## amorphous In-Zn oxide (In:Zn = 2:1), 12 non-hydroxyl O atoms (those within 4 Å of the defect) at interstitial H (charge +1; as a hydroxyl; nearest metals Zn at 2.4 Å, In at 2.7 Å, In at 2.7 Å, Zn at 2.8 Å and In at 2.9 Å)
r2SCAN results
remark: not checked against measurements; a learned potential made the glass; includes a lasting rearrangement of the glass; without the cell's charged background, about 0.2 eV higher per unit of positive charge
average initial-state O 1s core-level binding energy shift relative to the same atoms in the defect-free structure: 0.00 eV

## the gas-phase oxidative addition Ru(cod)(CO)2 + SiH4 → RuH(SiH3)(cod)(CO)2, cod: 1,5-cyclooctadiene
ωB97M-V//ωB97X-D3(BJ) results
remark: this method missed its lab check on transition metals' reaction enthalpies; the path may end in a higher isomer of the product
ΔH of reaction at 298 K: -134.5 kJ/mol
molar Gibbs energy change on reaction at 100 °C and a pressure of 1 bar: -73.3 kJ/mol
molar Gibbs energy change on reaction at 200 °C and a pressure of 1 bar: -57.0 kJ/mol
molar Gibbs energy change on reaction at 300 °C and a pressure of 1 bar: -41.1 kJ/mol
molar Gibbs energy change on reaction at 400 °C and a pressure of 1 bar: -25.3 kJ/mol